{"compound": "Zn at the Σ3 (112)[1-10] symmetric tilt grain boundary in fcc Ir", "system": "substituting for Ir, 1.38 solute atoms per nm²", "method": "LAK + Landauer transport", "remark": "the same calculation in r2SCAN missed its lab check on pure metals' clean boundaries; may not be converged", "solute-induced increase in specific grain boundary resistance [fΩ m²]": 0.11, "specific resistance (resistance × area) [fΩ m²]": 0.713, "average probability of electron reflection [%]": 58.3, "G/A (Landauer) [×10¹⁵ S/m²]": 0.8174}
{"compound": "silicon-containing [1-10] symmetric tilt boundary Σ11(113) in bcc tungsten", "system": "substitutional at W site, 3.0 solute atoms/nm²", "method": "PBEsol + SOC + Landauer transport", "remark": "the same calculation in r2SCAN missed its lab check on pure metals' clean boundaries; the functionals differ widely on the added resistance; may not be converged", "solute-induced increase in specific grain boundary resistance [fΩ m²]": 0.25, "specific resistance (resistance × area) [fΩ m²]": 1.78, "average probability of electron reflection [%]": 58.7, "G/A (Landauer) [×10¹⁵ S/m²]": 0.3305}
{"compound": "Co at the Σ9 (111)/(-1-15)[1-10] asymmetric tilt grain boundary in fcc Cu", "system": "substitutional at Cu site, 1.0 solute atoms/nm²", "method": "LDA + Landauer transport", "remark": "the same calculation in r2SCAN missed its lab check on pure metals' clean boundaries; a lower structure may exist; the solute hardly binds there; the solute's site lies off the boundary plane; what a magnetic solute adds depends strongly on the functional; may not be converged", "solute-induced increase in specific grain boundary resistance [fΩ m²]": 0.091, "specific resistance (resistance × area) [fΩ m²]": 0.231, "average electron reflection coefficient, incident from the (111) grain [%]": 20.1, "average electron reflection coefficient, incident from the (-1-15) grain [%]": 21.2, "G/A (Landauer) [×10¹⁵ S/m²]": 0.8926}
{"compound": "nickel at the symmetric [1-10] tilt boundary Σ3 (112) of fcc rhodium", "system": "substitutional at Rh site, 1.41 solute atoms/nm²", "method": "PBEsol + Landauer transport", "remark": "the same calculation in r2SCAN missed its lab check on pure metals' clean boundaries; what a magnetic solute adds depends strongly on the functional; the functionals differ on the solute's moment; may not be converged; its magnetic state is unsure", "solute-induced increase in specific grain boundary resistance [fΩ m²]": 0.008, "specific resistance (resistance × area) [fΩ m²]": 0.394, "average probability of electron reflection [%]": 47.5, "G/A (Landauer) [×10¹⁵ S/m²]": 1.205}